Computed values

GLLB-SC run on Al₃As₂Sb [#8] (remark: doubtful) finished: CBM effective mass = 0.34 m0